DFT results

h-boron nitride, nearest-neighbor B_N–C_N pair, at the measured lattice, charge 0, spin 1/2, about C1 symmetry, nucleus: B with 2 N at 1.45 to 1.48 Å and 1 C at 1.61 Å, 3.36 Å from the atom with the most spin by r²SCAN on HSE06 geometries -> quadrupole coupling eQVzz/h of ¹¹B 3.51 MHz, net spin on the atom (in its Voronoi cell) 0.042 electrons